beta-Ga$_2$O$_3$ in C2/m, Be–Li defect pair (Be$_{\mathrm{Ga}}$–Li$_{\mathrm{i}}$), charge 0, at a 4-fold site of Ga, Cs symmetry, atom: the defect's Be, with 3 O and 1 Li as neighbours
functional: DFT-r2SCAN
largest eigenvalue of the on-site force-constant matrix (all other atoms held fixed): 24.6 eV/Å²
self-force constant along the middle principal axis with the rest of the lattice frozen: 19.8 eV/Å²
smallest eigenvalue of the on-site force-constant matrix with all other atoms held fixed: 5.86 eV/Å²

antipolar orthorhombic (Pbca) ZrO2 with La on 6.25% of the cation sites and compensating vacancies on 1.56% of the O sites, clamped to the polar phase's (001) plane at -1% biaxial strain, in its own lowest orientation, one quasi-random Zr30La2O63 cell
functional: DFT-PBEsol
remark: not checked against measurements
shortest lattice parameter of the pseudocubic cell: 5.025 angstrom
intermediate-length cell edge in the pseudocubic setting: 5.141 angstrom
max(a$_{pc}$, b$_{pc}$, c$_{pc}$): 5.231 angstrom

gaseous CoCp(CO)(SMe2), name: carbonyl(cyclopentadienyl)(dimethyl sulfide)cobalt
functional: G0W0@ωB97X-D3(BJ)//ωB97X-D3(BJ)
remark: not checked against measurements; a ground state's spin is unsure
BE of occupied level 25 (levels counted from the highest, degeneracies grouped): 25.5 eV
BE of occupied level 26 (levels counted from the highest, degeneracies grouped): 26.7 eV
BE of occupied level 27 (levels counted from the highest, degeneracies grouped): 33.3 eV

wurtzite AlN in P63mc, Pd on Al's site, charge 0, spin 3/2, about C3v symmetry, nucleus: Al with 4 N at 1.89 to 1.91 Å, 4.98 Å from the atom with the most spin
functional: DFT-HSE06
remark: the isotropic part lacks core polarization
²⁷Al isotropic hyperfine coupling constant: 1.61 MHz
²⁷Al anisotropic hyperfine constant b (A∥ = a + 2b): 0.37 MHz